[ωB97M-V//ωB97X-D3(BJ)] gas-phase dissociation CuCl(NCMe)⁻ → Cu(NCMe)⁻ (as loosely held pieces) + Cl, NCMe: acetonitrile (remark: not checked against measurements): dissociation energy at 0 K = 4.34 eV
[ωB97M-V//ωB97X-D3(BJ)] removal of one neutral NH2 fragment from the free SnH(NH2)⁻ ion to leave SnH⁻ (remark: not checked against measurements): dissociation energy at 0 K = 2.58 eV
[ωB97M-V//ωB97X-D3(BJ)] gas-phase dissociation ZrCl3(OPh)⁻ → ZrCl2(OPh) + Cl⁻ (remark: not checked against measurements): dissociation energy at 0 K = 2.74 eV
[ωB97M-V//ωB97X-D3(BJ)] the gas-phase dissociation Al(NEtMe2)⁺ → Al + NEtMe2⁺ (remark: not checked against measurements): dissociation energy at 0 K = 3.84 eV
[ωB97M-V//ωB97X-D3(BJ)] unimolecular decomposition ZnBrI⁻ → I + ZnBr⁻ in vacuum (remark: not checked against measurements): dissociation energy at 0 K = 2.20 eV
[ωB97M-V//ωB97X-D3(BJ)] gas-phase dissociation GaH3(OMe2)⁻ (in loosely held pieces) → GaH3⁻ + Me2O (remark: not checked against measurements; the ion is at best metastable; a dipole-bound anion wouldn't show in this basis): dissociation energy at 0 K = 0.21 eV
[ωB97M-V//ωB97X-D3(BJ)] gas-phase dissociation AlH(nPr)⁺ → Al(nPr) + H⁺ (remark: not checked against measurements): dissociation energy at 0 K = 9.27 eV
[ωB97M-V//ωB97X-D3(BJ)] gas-phase dissociation Ti(SiMe3)Cl3⁻ → TiCl3 + SiMe3⁻ (remark: not checked against measurements): dissociation energy at 0 K = 3.38 eV
[ωB97M-V//ωB97X-D3(BJ)] gas-phase dissociation AsH2(OSiMe3)⁺ → AsH2 + OSiMe3⁺ (rearranged) (remark: not checked against measurements): dissociation energy at 0 K = 0.56 eV
[ωB97M-V//ωB97X-D3(BJ)] unimolecular decomposition SbH2F⁻ → H + SbHF⁻ in vacuum (remark: not checked against measurements): dissociation energy at 0 K = 1.70 eV
[ωB97M-V//ωB97X-D3(BJ)] H⁻ + InBr dissociation channel of isolated InHBr⁻ (remark: not checked against measurements): dissociation energy at 0 K = 2.33 eV
[ωB97M-V//ωB97X-D3(BJ)] the gas-phase dissociation LaCl3(NHMe2)⁻ → LaCl2(NHMe2) + Cl⁻ (remark: not checked against measurements): dissociation energy at 0 K = 2.71 eV
[ωB97M-V//ωB97X-D3(BJ)] the gas-phase dissociation ScO(OH)⁻ → ScO + OH⁻ (remark: not checked against measurements): dissociation energy at 0 K = 3.97 eV
[ωB97M-V//ωB97X-D3(BJ)] unimolecular dissociation pathway ZrCl(OH)2⁻ → OH⁻ + ZrCl(OH) in vacuum (remark: not checked against measurements; a ground state's spin is unsure): dissociation energy at 0 K = 4.61 eV
[ωB97M-V//ωB97X-D3(BJ)] the gas-phase dissociation TaCl(NMe2)⁻ → TaCl + NMe2⁻ (remark: not checked against measurements; a ground state's spin is unsure): dissociation energy at 0 K = 4.42 eV
[ωB97M-V//ωB97X-D3(BJ)] the gas-phase dissociation ZrCpH3⁻ → ZrCpH2⁻ + H (remark: not checked against measurements): dissociation energy at 0 K = 3.11 eV
[ωB97M-V//ωB97X-D3(BJ)] gas-phase dissociation AlMe(NiPr2)⁻ → AlMe + NiPr2⁻ (remark: not checked against measurements): dissociation energy at 0 K = 2.48 eV
[ωB97M-V//ωB97X-D3(BJ)] unimolecular dissociation pathway SiF(NH2)⁻ → NH2⁻ + SiF in vacuum (remark: not checked against measurements; the ion is at best metastable): dissociation energy at 0 K = 3.62 eV
[ωB97M-V//ωB97X-D3(BJ)] gas-phase dissociation SnCl(NMe2)2⁻ → SnCl(NMe2) + NMe2⁻ (remark: not checked against measurements): dissociation energy at 0 K = 2.95 eV
[ωB97M-V//ωB97X-D3(BJ)] gas-phase dissociation AsH2(SiMe3)⁺ → AsH2⁺ + SiMe3 (remark: not checked against measurements): dissociation energy at 0 K = 4.18 eV
[ωB97M-V//ωB97X-D3(BJ)] gas-phase dissociation HfF4(py)⁻ → HfF4⁻ + pyridine, py: pyridine (remark: not checked against measurements): dissociation energy at 0 K = 1.79 eV
[ωB97M-V//ωB97X-D3(BJ)] gas-phase unimolecular decomposition of the AsO2(OH) cation to the AsO2 cation and neutral OH (remark: not checked against measurements): dissociation energy at 0 K = 2.11 eV
[ωB97M-V//ωB97X-D3(BJ)] RuCl2⁺ formation from gaseous RuFCl2⁺ by neutral loss of F (remark: not checked against measurements; a ground state's spin is unsure): dissociation energy at 0 K = 3.01 eV
[ωB97M-V//ωB97X-D3(BJ)] gas-phase dissociation In(CH2tBu)Cl2⁻ → InCl2 + CH2tBu⁻ (remark: not checked against measurements): dissociation energy at 0 K = 4.16 eV